Computed values

PET-OMat-S (machine-learned potential) predicts that the (10-10) surface plane of hexagonal Pd6Ge2Sb (No. 189) (slab thickness = 12.3 Å) has a surface energy of 1.16 J/m².